MgCdZnO3 (magnesium cadmium zinc oxide) (C2/m) / DFT (PBEsol) / mixing energy relative to Mg2ZnO3 and Cd2ZnO3 in the C2/m structure: 43.74 meV atom⁻¹